First-principles data

When Zn substituting for Mo (site 1 of 2) in MoN (P31c) (1 in 24) is calculated with HSE03, the density of states within about 0.4 eV of the Fermi level is 0.299 states/eV per atom.